Calculated properties

r2SCAN run on zinc-blende GaSb in F-43m, Sb on Ga's site, in its lowest form at each charge (remark: not checked against measurements) finished: isotropic elastic dipole in charge state +2 with the Fermi level at the VBM (positive for lattice expansion) = 7.3 eV
HSE06 run on GaP, Sn(P), minimum-energy configuration at every charge state (remark: not checked against measurements) finished: isotropic elastic dipole in charge state -1 with the Fermi level at the VBM (positive for lattice expansion) = 8.5 eV